Computed values

Cu4BaP2 (space group #12), Se replacing P, 1 in 10 by DFT-HSE06 => mean density of states in a window of roughly ±0.4 eV centred on EF 0.227 states/eV per atom
Al4Ga3Sr (space group #123) by DFT-PBEsol => mean density of states in a window of roughly ±0.4 eV centred on EF 0.283 states/eV per atom
L12 Pd3Fe, Pb replacing Pd, 1 in 24 by HISS => mean density of states in a window of roughly ±0.4 eV centred on EF 0.351 states/eV per atom, electron spin polarization in an energy window around EF -30.65 %, maximum local spin moment 3.941 Bohr magnetons
Zn6AuPt2 (space group #12), Al replacing Zn (next to 3 Au, 4 Pt and 5 Zn), 1 in 24 by DFT-HSE06 => mean density of states in a window of roughly ±0.4 eV centred on EF 0.223 states/eV per atom
Pt4YCa3 (space group #139), neutral Y vacancy, 32-atom cell by DFT-PBEsol => mean density of states in a window of roughly ±0.4 eV centred on EF 0.311 states/eV per atom
fluorite-type Sn2Pt (space group #225), Ta replacing Sn, 1 in 16 by r2SCAN+rVV10+SOC => mean density of states in a window of roughly ±0.4 eV centred on EF 0.346 states/eV per atom
ordered TiIn0.5Ga0.5 (space group #123), W replacing Ti, 1 in 16 by optB88-vdW => mean density of states in a window of roughly ±0.4 eV centred on EF 0.696 states/eV per atom
Mg6Pd5Sn (space group C2/m), neutral N interstitial, 24-atom cell by r2SCAN+rVV10 => mean density of states in a window of roughly ±0.4 eV centred on EF 0.301 states/eV per atom
Cu2NiBa (space group #166), Fe replacing Cu, 1 in 16 by vdW-DF2 => mean density of states in a window of roughly ±0.4 eV centred on EF 0.656 states/eV per atom, electron spin polarization in an energy window around EF -6.70 %, total magnetic moment per cell 2.812 Bohr magnetons, maximum local spin moment 2.378 Bohr magnetons
SnAu2Ca5 (space group #69), Pt replacing Au, 1 in 8 by DFT-PBEsol => mean density of states in a window of roughly ±0.4 eV centred on EF 0.654 states/eV per atom
Al2Pt3Sr (space group #191), Sn replacing Al, 1 in 12 by mBEEF => mean density of states in a window of roughly ±0.4 eV centred on EF 0.285 states/eV per atom
CrTiHf2N4 (space group #119), W replacing Cr, 1 in 4 by DFT-HSE06 => mean density of states in a window of roughly ±0.4 eV centred on EF 0.261 states/eV per atom, electron spin polarization in an energy window around EF 4.40 %, maximum local spin moment 3.085 Bohr magnetons